Computed values

HSE gives CuMoFe2Pt4 in P4/mmm (-0.75% biaxial strain in the (001) plane) a total magnetic moment per atom of 0.95 μ_B/atom. r²SCAN predicts that La4CuIn3 in P4/mmm has an atomic volume of 29.1 Å³ per atom.